First-principles data

Calculations on orthorhombic K₂PdSe₂ [Cmc2₁, orthorhombic] (same cell size and shape as K₂PdS₂) with r2SCAN yield a static permittivity of 8.0.
With r²SCAN+rVV10, we obtain for cubic Sn₇C [P-43m, cubic] a calculated band gap of 0.00 eV.